PET-OMat-S (machine-learned potential) gives HfAu3 (R-3m) a bulk modulus of 141 GPa.
PET-OMAD-S (machine-learned potential) predicts that ordered Sn0.375Si0.625 (P3m1) has a bulk modulus of 63 GPa.
PET-OMat-S (machine-learned potential) gives sodium silver chloride (NaAgCl2) (P3m1) a bulk modulus of 32 GPa.
In experiments on AlP (F-43m), the bulk modulus is 95 GPa. PET-OMat-S+D3(BJ) (machine-learned potential) gives zinc-blende aluminum monophosphide a bulk modulus of 88 GPa.
MACE-MPA-0 (machine-learned potential) gives WCr3O8 (Pm) a bulk modulus of 113 GPa.
Experiment gives InAs (F-43m) a bulk modulus of 58 GPa (300 K). DFT-PBE predicts that wurtzite InAs (P63mc) has a bulk modulus of 48 GPa.
EAM (force field) predicts that intermetallic FeCoPtNi (Pmmm) has a bulk modulus of 186 GPa.
MACE-MPA-0 (machine-learned potential) gives intermetallic Hf2PtNiSn2 (R3m) a bulk modulus of 138 GPa.